Simulation summary

r²SCAN+rVV10 run on α-cristobalite SiO2(101) with 4.9 single silanols per nm², gain peak (mostly the O-H stretch of OH bonded to Hf) in the infrared difference spectrum (after less before, reacting groups only, field normal to the surface, 20 cm-1 line width) of the step Hf-O-H* + SiMe3(NMe2) → Hf-O-SiMe3* + HNMe2 (earlier: HfCl4 binds at O-H and loses Cl as HCl, then H2O replaces the grafted group's Cl with OH, releasing HCl (three times)), 1.6 nm² cell (remark: such values missed their lab check in r2SCAN+rVV10; the product may have lower forms) finished: harm. freq. = 3858 cm^-1